Relaxed structures from a DFT study of these cases:
- solid Hg(S2CNMe2)2; molecular crystal
- gaseous Hg(S2CNMe2)2

They can include metastable forms, forms that only their symmetry keeps from distorting, and reference structures, such as a clean host or a free molecule. Many lattices were held, and may come from another functional.

The crystal (HgC6H12N2S4), relaxed in rev-vdW-DF2 with the lattice free:
{"group": "C2/c", "cell": {"a": 17.253, "b": 7.447, "c": 9.98, "beta": 114.85}, "sites": [["C", "8f", 0.1134, 0.2191, 0.3842], ["C", "8f", 0.143, 0.462, 0.8546], ["C", "8f", 0.2114, 0.2938, 0.2741], ["H", "8f", 0.0855, 0.4358, 0.8728], ["H", "8f", 0.1354, 0.3962, 0.7511], ["H", "8f", 0.1745, 0.2452, 0.16], ["H", "8f", 0.1996, 0.4064, 0.9473], ["H", "8f", 0.2458, 0.3144, 0.6618], ["H", "8f", 0.2499, 0.4107, 0.273], ["Hg", "4a", 0, 0, 0], ["N", "8f", 0.1542, 0.345, 0.3418], ["S", "8f", 0.0481, 0.2958, 0.4681], ["S", "8f", 0.1248, 0.0037, 0.8584]]}

A free molecule (6 C, 12 H, 1 Hg, 2 N and 4 S atoms), relaxed in rev-vdW-DF2:
25
pbc="F F F"
H 3.258 3.803 3.659
H 2.202 3.97 2.221
H 3.852 3.319 2.038
H 2.137 0.656 4.526
H 3.216 2.04 4.893
H 3.803 0.674 3.891
H -2.666 -2.831 -4.829
H -1.023 -2.259 -4.397
H -1.673 -3.739 -3.644
H -4.298 -2.677 -2.089
H -4.311 -0.935 -2.465
H -4.419 -2.133 -3.794
S 1.227 -0.261 2.273
S -2.454 -0.492 -0.701
S 1.269 2.197 0.564
S -0.016 -1.48 -2.132
Hg -0.008 0.011 -0.001
C 1.708 1.373 2.013
C -1.73 -1.342 -2.016
N 2.446 2.011 2.948
N -2.515 -1.912 -2.956
C 2.971 3.352 2.702
C 2.93 1.305 4.131
C -1.936 -2.734 -4.016
C -3.969 -1.916 -2.817

A free molecule (6 C, 12 H, 1 Hg, 2 N and 4 S atoms), relaxed in rev-vdW-DF2:
25
pbc="F F F"
H -4.269 3.062 -3.276
H -4.194 1.562 -2.297
H -3.47 1.595 -3.926
H -1.226 3.914 -3.671
H -1.387 4.442 -1.976
H -2.778 4.601 -3.095
H 3.535 -4.371 2.62
H 3.005 -3.951 0.96
H 4.277 -2.987 1.755
H 2.769 -1.808 4.366
H 1.13 -2.493 4.221
H 2.544 -3.586 4.359
S -0.084 2.355 -1.144
S 0.507 -0.718 2.423
S -2.165 0.214 -1.382
S 1.9 -1.803 0.004
Hg 0.054 0.017 -0.034
C -1.622 1.817 -1.709
C 1.626 -1.815 1.707
N -2.402 2.656 -2.425
N 2.304 -2.686 2.487
C -3.655 2.192 -3.016
C -1.92 3.978 -2.816
C 3.341 -3.547 1.924
C 2.181 -2.64 3.941
